We ran r2SCAN+rVV10 on C₃H₁₂N₁₂O₃ (P1̄) and found that its enthalpy of formation is -0.02 eV/atom.
We ran r2SCAN+rVV10 on TlBa₆Te₂I₃ (C2/m) and found that its enthalpy of formation is -1.61 eV/atom.
When URhIn5 (P4/mmm) is calculated with r2SCAN meta-GGA, the enthalpy of formation is -0.42 eV/atom.
We ran r2SCAN meta-GGA on YCoPd₂Ga₄ (R3̄m) and found that its enthalpy of formation is -0.56 eV/atom.
We ran r2SCAN+U on Co₂Fe₃P₆TeO₂₄ (P1) and found that its enthalpy of formation is -2.05 eV/atom.
We ran r2SCAN meta-GGA on TiRh2Au (P4/mmm) and found that its enthalpy of formation is -0.57 eV/atom.
We ran r2SCAN+U on Rb₂TlPuCl₆ (P2₁/c) and found that its enthalpy of formation is -2.14 eV/atom.
We ran r2SCAN+U on Cu₂NiTeO₆ (I2₁2₁2₁) and found that its enthalpy of formation is -1.05 eV/atom.
When BaPd₂Al₅ (Immm) is calculated with r2SCAN meta-GGA, the enthalpy of formation is -0.64 eV/atom.
We ran r2SCAN meta-GGA on Ca₂Pd₄Ga₃Ge (P4̄m2) and found that its enthalpy of formation is -0.74 eV/atom.
We ran r2SCAN+rVV10 on BiCuS2 (R-3m) and found that its enthalpy of formation is -0.24 eV/atom. Experiment gives BiCuS2 (Pnma) a formation enthalpy of -138.2 kJ/mol (298 K, EMF).
When AgUCl6 (C2/m) is calculated with r2SCAN+rVV10, the enthalpy of formation is -1.68 eV/atom.
When magnesium dodecaboride (Fm3̄m) is calculated with r2SCAN meta-GGA, the enthalpy of formation is -0.01 eV/atom. In experiments on MgB12 (phase not stated), the formation enthalpy is -221.8 kJ/mol (298 K).
When ordered Ba₀.₁Sr₀.₆Ca₀.₃ (P1̄) is calculated with r2SCAN meta-GGA, the enthalpy of formation is 0.02 eV/atom.
When Y3Rh2Ir7 (R-3m) is calculated with r2SCAN meta-GGA, the enthalpy of formation is -0.67 eV/atom.
When Ag2InGa (R-3m) is calculated with r2SCAN meta-GGA, the enthalpy of formation is 0.05 eV/atom.